Computed values

With DFT (PBE), we obtain for Mg2ScAlO5 [P6_3mc] a volume of 11.3 A^3/atom.
With DFT (r2SCAN), we obtain for Mg2PN3 [Cmc2_1] a total magnetic moment per atom of 0.00 Bohr magnetons per atom.
With DFT (PBE), we obtain for BeAlCrO4 [C2/m] a crystal density of 4.06 g/cm^3, an energy above the convex hull of competing phases of 52 meV per atom and a cohesive energy per atom of 5.91 eV per atom.
Calculations on Lu2ZnMnO6 [P2_1/c] with DFT (r2SCAN) yield a volume of 10.6 A^3/atom.
Calculations on Mn2CuBe6 [P-3m1] with DFT (r2SCAN) yield a computed VBM–CBM gap of 0.00 eV.
With DFT (r2SCAN), we obtain for Y2PtTl [Fm-3m] a crystal density of 10.02 g/cm^3, an energy above the convex hull of competing phases of 134 meV per atom, a cohesive energy per atom of 4.79 eV per atom and a D(EF) of 0.60 per eV per atom.
With DFT (r2SCAN), we obtain for IrSiP3H4 [Cm] a total magnetic moment per atom of 0.00 Bohr magnetons per atom.
With diffusion Monte Carlo on cohesion (with LDA's fixed nodes, against r2SCAN+rVV10), we obtain for IO2 [P21/c] a diffusion Monte Carlo correction to the cohesive energy of -0.35 eV per atom.